Simulation summary

Within r2SCAN, an extra La atom in amorphous NbN (relaxed from the largest voids, mean over sites) (remark: this method missed its lab check; a learned potential made the glass; other atoms move most in some hops; an estimate, as the glass settled further at some sites; single hops understate the barrier to diffusion) is found to have a transition-state solution energy for the easiest hop, relative to bulk lanthanum of 1.79 eV. Within PBEsol on r2SCAN geometries, an extra K atom in amorphous TaN (relaxed from the largest voids, mean over sites) (remark: the same calculation in r2SCAN missed its lab check; a learned potential made the glass; the glass settled further at some sites; an estimate, as the glass settled further at some sites; other atoms move most in some hops; single hops understate the barrier to diffusion) is found to have a transition-state solution energy for the easiest hop, relative to bulk potassium of 4.91 eV. Within r2SCAN, an extra Ge atom in amorphous Ni50Zr50 (relaxed from the largest voids, mean over sites) (remark: not checked against measurements; a learned potential made the glass; other atoms move most in some hops) is found to have a transition-state solution energy for the easiest hop, relative to bulk germanium of -0.10 eV.